dissociation of adsorbed Mo(NH2)Cl into adsorbed Mo(NH)Cl and H on Mo/N-terminated β-Mo2N(001) by harmonic transition-state theory on rev-vdW-DF2 (remark: this method missed its lab check on barriers; the program warned about an electronic state) -> log10 of the rate constant of the forward reaction in s⁻¹ at 200 °C 3.1, log10 of the rate constant of the forward reaction in s⁻¹ at 300 °C 4.9, log10 of the rate constant of the forward reaction in s⁻¹ at 400 °C 6.2
ethylenediamine-assisted hydrolysis of the Si–C bond in the low-k organosilicate cluster model Si(OH)3–CH3 in aqueous solution, 3 additional explicit H₂O, etchant at 1 mol L⁻¹, associative reaction path by PBE0-D3(BJ)/SMD//B3LYP-D4 (remark: this method missed its lab check) -> ΔG‡(25 °C, largest rise from reactants or any earlier minimum) 151.0 kJ/mol, log₁₀(k_TST/s⁻¹) per bond (25 °C, [etchant] = 1 M) -13.7
gas-phase reaction Al(C2H5)F2 → Al(C2H5)F + F by ωB97M-V//PBE0-D3(BJ) (remark: not checked against measurements) -> ΔH_298K of reaction 660.1 kJ/mol
electron-impact dissociative attachment of SnCl2Br gas forming SnClBr and Cl⁻ by r2SCAN-D4//ωB97X-D3(BJ) (remark: not checked against measurements) -> thermodynamic energy threshold E_thr at 0 K -1.51 eV
a-Si3N4 with 4.3 NH2/nm² and 4.3 NH/nm², O atom (in a molecule with no bond to the surface; bonded to C; accepting an H bond from N) of intact adsorbed HCOOH, at a coverage of 0.86/nm² by r2SCAN+rVV10 (remark: one small patch, and a learned potential made the glass; the surface is metastable, as it has a lower form) -> O–C bond length 1.22 Å, accepted H-bond length (H···acceptor, N donor) 1.86 Å, height z (z = 0 at the top heavy atom of the adsorbate-free surface) 0.4 Å
gaseous CNMe, name: methyl isocyanide by ωB97M-V//ωB97X-D3(BJ) (remark: the ion is at best metastable) -> C 2p character of the added electron's orbital in the dissociated anion 38 %, C 2s character of the added electron's orbital in the dissociated anion 35 %, N 2p character of the added electron's orbital in the dissociated anion 16 %, portion of the attached electron's MO in the fragmented anion not spanned by the occupied free-atom shells 8 %, RMS radius of the excess-electron orbital in the fragmented anion 1.4 Å
gas-phase negative ion formation via e⁻ + MoH2Cl4 → MoHCl4⁻ + H by B2GP-PLYP-D3(BJ)//ωB97X-D3(BJ) (remark: not checked against measurements; the neutral has a lower form) -> thermodynamic energy threshold E_thr at 0 K -1.86 eV
one Cu atom on a freestanding ML h-BN membrane with a double-vacancy (DV) defect by rev-vdW-DF2 on r2SCAN+rVV10 geometries (remark: the same calculation in r2SCAN+rVV10 missed its lab check) -> binding energy at the most stable site, relative to the free atom (positive = bound) 6.14 eV, energy change from an adatom on the pristine sheet to the most stable site -5.80 eV
CaNiIn4 [Cmcm], r2SCAN structure, axes a < c < b by PBEsol + Boltzmann transport with a constant relaxation time (remark: the same calculation in r2SCAN missed its lab check on Hall coefficients for a constant mean free path) -> ordinary Hall coefficient R0 at 295 K in a weak field parallel to a (negative for electron-like carriers) 0.593 ×10⁻¹⁰ m³/C, ordinary Hall coefficient R0 at 295 K in a weak field parallel to b (negative for electron-like carriers) 0.527 ×10⁻¹⁰ m³/C, ordinary weak-field Hall coefficient at 295 K with the field along the c axis (negative for electron-like carriers) 2.86 ×10⁻¹⁰ m³/C, ordinary RH at 295 K (low-field limit, directional average, negative if electron-like) 1.33 ×10⁻¹⁰ m³/C
zinc-blende AlP, S_P defect, charge state +1, free-carrier scattering neglected by PBEsol (partly with r2SCAN force constants) + T-matrix and Boltzmann transport (remark: the same calculation in r2SCAN missed its lab check on dopants that give free carriers; the defect's scattering is probably a little low) -> lattice thermal conductivity κL (300 K, 1e17 defects/cm³) 82.6 W m-1 K-1, phononic thermal conductivity at 300 K with 1 × 10¹⁸ defects per cubic centimeter 82.6 W m-1 K-1, lattice thermal conductivity at 300 K for a defect concentration of 1 × 10¹⁹ cm⁻³ 82.2 W m-1 K-1, lattice thermal conductivity at 300 K for a defect concentration of 1 × 10²⁰ cm⁻³ 78.3 W m-1 K-1, κL at 300 K with 1 × 10²¹ defects/cm³ 59.3 W m-1 K-1
amorphous InGaZnO4 generated with a cooling rate of 3 K/ps, O atom (neighbours Ga at 1.90 Å (which has 4 O), Zn at 1.99 Å (4 O), Zn at 2.19 Å (5 O), In at 2.25 Å (6 O)), quenched sample no. 2, free of defects by DFT (r2SCAN) (remark: not checked against measurements; a learned potential made the glass) -> O 1s binding energy shift in the initial-state approximation, relative to the O mean in the pristine film 0.52 eV
Al1 N1, Zn_Al defect, most stable configuration of each charge state by hybrid DFT (HSE06) (remark: not checked against measurements) -> relaxation volume of the defect with charge -1, electron chemical potential at the VBM 4.3 Å³, relaxation volume in charge state -1 with the Fermi level at the conduction band minimum -2.7 Å³, dE_f/dε_∥ ((001) biaxial strain, tension positive, charge state -1, EF = E_VBM) -181 meV/%, formation energy strain slope, uniaxial tension ∥ [100], q = -1, EF − E_VBM = 0 -64 meV/%
elementary step CH2CH* + * → CH2C* + H* on TaSi2(10-12) with Si termination by RPBE//rev-vdW-DF2 -> activation energy (Ea) relative to the adsorbed reactant state 0.94 eV
borophosphosilicate glass (Si28B6P4O75, B:P:Si = 3:2:14), reaction B-O + H2O → B-OH + H-O of one molecule with one B-O bond, for cleavage of one 1.36 Å bond chosen for its low final-state energy, with attack on B bound to 3 O and the leaving O bridging 1 B and 1 Si at 149° by r2SCAN on r2SCAN+rVV10 geometries (remark: the same calculation in r2SCAN+rVV10 missed its lab check on reaction energies; the glass is a bond-switching model; other bonds change too) -> energy of the product minus that of the free molecule plus the empty glass -0.73 eV
NH3 attack on SiF3-F with Si–F cleavage in water, 3 additional explicit H₂O, etchant at 1 mol L⁻¹, associative reaction path by ωB97M-V/C-PCM//B3LYP-D4 (remark: this method missed its lab check; no saddle was found, so a constrained structure stands in for it; in ωB97M-V/SMD it lies below a neighboring minimum, so is no barrier from that side) -> Gibbs free energy of the first transition state (Si-O bond formation and 2 H transfers) relative to the separated reactants at 25 °C 34.1 kJ/mol
non-crystalline In-Ga oxide of metal composition In:Ga = 3:1, In atom (with a share of the trapped electrons; neighbours O at 2.19, 2.20, 2.27, 2.42 and 2.44 Å; nearest metal In at 2.97 Å; 2.66 Å from the defect) at interstitial H (charge -1; as a hydroxyl; nearest metals In at 2.5 Å, In at 2.7 Å, In at 2.7 Å, In at 2.7 Å and In at 2.8 Å) by HSE06 on r2SCAN geometries (remark: such values missed their lab check, which had only other elements; a learned potential made the glass; it may ionize in a larger cell; metals trap two of the electrons, and in HSE06 such forms are almost never as stable as charge +1) -> ¹¹⁵In quadrupole coupling C_Q (eQV_zz/h) -230 MHz, quadrupolar asymmetry 0.34
α-quartz SiO2 [P3221], C on O's site next to interstitial H, in its lowest form at each charge by DD-r2SCAN (remark: not checked against measurements) -> (0/1-) charge transition level above the VBM 7.08 eV, pressure derivative of the (0/-1) level position above the valence-band maximum 20 meV/GPa, d[EC − ε(0/-1)]/dP 109 meV/GPa
second intermediate in the aqueous cleavage of the Ta-O bond of TaO(OH)2-OTaO(OH)2 (a cluster model of Ta2O5) by HF with H3O⁺, 3 further explicit waters, etchant at 1 mol/L, its parts already together, a path on which the metal first binds the new group; at this point: with the bond whole and a new group other than water on the metal by ωB97M-V/SMD//B3LYP-D4 -> Ta-O Wiberg bond order (bond to the leaving group) 0.44, q_IAO(central Ta) 2.05 e, IAO partial charge of the leaving oxygen atom -0.81 e, Wiberg bond index (WBI) for the new Ta-F bond 0.65
α-Al2O3 [R-3c], F_O–V_Al, most stable configuration of each charge state by DD-r2SCAN (remark: not checked against measurements) -> algebraically smallest eigenvalue of Pij, the elastic dipole tensor, in the -2 charge state with EF at the valence-band edge (positive if the crystal expands) 1.3 eV, middle of the three eigenvalues of the elastic dipole P, charge state q = -2, Fermi level pinned at the VBM, P > 0 for expansion 10.2 eV, elastic dipole tensor, max. principal value (q = -2, EF at VBM, > 0 for expansion) 11.7 eV
B_Si at the (111) twin boundary of MnP-type NiSi, one solute per 1.14 nm² of boundary area by DFT (PBEsol) (remark: not checked against measurements; the cut leaves faces that lie above the crystal's plain ones) -> effect of solute on work of separation, per solute atom, Rice-Wang (positive = cohesion-enhancing, negative = embrittling), ground-state solute site on either fracture surface 0.00 eV
O adsorbed on Al-terminated Al3Ti(110), lowest-energy site at a coverage of 1.4 O/nm² by r2SCAN+rVV10 on rescaled rev-vdW-DF2 geometries (remark: the same calculation in rev-vdW-DF2 missed its lab check on pure metals) -> binding energy of O on the surface with respect to gaseous H2O − H2 (negative when exothermic) -2.04 eV
monoclinic HfO2 [P21/c], Si on Hf's site next to interstitial N, charge 0, spin 1/2, about C1 symmetry, nucleus: N with 1 O at 1.33 Å, 1 Si at 1.87 Å and 2 Hf at 2.32 to 2.77 Å, part of the defect and with the most spin by r2SCAN on HSE06 geometries (remark: this charge is never the stable one; in a test radical the isotropic part was over 25% off the all-electron value) -> isotropic ¹⁴N hfcc 49.9 MHz, ¹⁴N anisotropic hyperfine constant b (A∥ = a + 2b) 37.8 MHz
tetragonal rutile SnO2, V_Sn–H_i, charge -2, spin 1/2, about C1 symmetry, nucleus: Sn with 6 O at 1.94 to 2.13 Å, 2.1 Å from the atom with the most spin by hybrid DFT (HSE06) -> integrated spin magnetization in the atom's Voronoi volume -0.005 electrons, Ns↑ − Ns↓ in the atom's PAW sphere -0.004 electrons, p-projected spin magnetization within the atom's PAW sphere -0.007 electrons, d-projected spin magnetization within the atom's PAW sphere -0.001 electrons, f component of the site's PAW-sphere spin magnetisation 0.002 electrons
bare Ru(0001) surface, reaction [C5H14NSi]* + Hf(NEtMe)4 → NEtMe* + [C5H14NSi]Hf(NEtMe)3* (Hf(NEtMe)4 = tetrakis(ethylmethylamido)hafnium) at a full inhibitor layer of (dimethylamino)trimethylsilane (bound by SiMe3(NMe2) → SiC5H14N* + ½ H2; 1.9 per nm²), 1.57 nm² surface unit cell, gas-phase pressure of 10 Pa by transition-state theory on optB88-vdW//r2SCAN+rVV10 (remark: not checked against measurements; from a constrained structure, not a true saddle; with estimated vibrations) -> log10 of the net turnover frequency in s⁻¹ at 150 °C, neglecting competing reactions -28.2, log10 of the net turnover frequency in s⁻¹ at 250 °C, neglecting competing reactions -24.2, log10 of the net turnover frequency in s⁻¹ at 350 °C, neglecting competing reactions -21.4